r2SCAN+rVV10 predicts that C$_{14}$H$_{18}$ClN$_3$O$_4$ [P-1] has an energy above the ground-state hull of 188 meV/atom, a cohesive energy of the solid of 4.74 eV atom⁻¹ and a density of 1.51 g/cm³. r²SCAN predicts that HfZr4TiSi4 [P4/m] has an elastic constant C$_{11}$ of 285 GPa, an elastic constant C$_{12}$ of 65.4 GPa, an elastic constant C$_{13}$ of 89.4 GPa, an elastic constant C$_{33}$ of 216 GPa, an elastic constant C$_{44}$ of 122 GPa and an elastic constant C$_{66}$ of 87.4 GPa. r²SCAN predicts that ScB$_3$O$_6$ [C2] has a compression modulus of 80 GPa. r²SCAN gives SrRh2(P2O7)2 [P-1] an elastic constant C$_{45}$ of -22.6 GPa, an elastic constant C$_{46}$ of -6.4 GPa and an elastic constant C$_{56}$ of 7.2 GPa.